We ran DFT (r2SCAN) on La<sub>2</sub>Rh<sub>6</sub>GeB [Pmmn, no. 59] and found that its free-carrier plasma energy without interband screening is 2.36 eV, its smallest eigenvalue of the unscreened plasma frequency tensor is 2.28 eV, its energy of the lowest plasmon mode is 12.01 eV, its solar absorptivity of the opaque material is 44 %, its visible light transmission (VLT) through a 10 nm film is 22 % and its width of the photon-energy range with hyperbolic dispersion is 0.00 eV.

When La<sub>3</sub>Cu<sub>2</sub>Ag<sub>2</sub> [C2/m, no. 12] is calculated with DFT (r2SCAN), the formation energy from the elements is -0.23 eV/atom.